Simulation summary

formula, symmetry, case, functional, remark, result
ZnInGaO4, R3m, "Sb on Zn's site, ordered model, charge +1, no free-carrier scattering, 1e20 defects/cm³", r²SCAN + T-matrix and Boltzmann transport, "this method missed its lab check on dopants that give free carriers; the real, disordered material conducts heat much less well", mean phonon-defect scattering rate from the mass change alone (0.5 THz) 0.0040 ns⁻¹; mean phonon-defect scattering rate from the mass change alone (1 THz) 0.075 ns⁻¹; mean phonon-defect scattering rate from the mass change alone (1.5 THz) 0.52 ns⁻¹; mean phonon-defect scattering rate from the mass change alone (2 THz) 3.3 ns⁻¹; mean phonon-defect scattering rate from the mass change alone (3 THz) 30 ns⁻¹; mean phonon-defect scattering rate from the mass change alone (4 THz) 37 ns⁻¹
WCl5 adsorbed on α-cristobalite SiO2(101) with 4.9 single silanols per nm², -, "coverage 0.61 per nm², intact", r²SCAN+rVV10, this method missed its lab check, adsorption energy (negative if bound) -1.09 eV